Simulation summary

The (010) surface of In2MnZr2S6 in C2/m (16.3 Å film) was studied in HISS (remark: not the ground state), where its CBM depth below vacuum equals 4.06 eV.